DFT results

When pyridine adsorbed on Pt(111), with a quarter layer of O in fcc hollows (2×2) (coverage 0.94 per nm², intact) is calculated with r²SCAN+rVV10 (remark: at best metastable, as a reacted form is lower in r2SCAN+rVV10), the minimum N-Pt distance between adsorbate N and surface Pt is 2.12 angstrom and the largest change in C-N bond length on adsorption is 0.012 angstrom.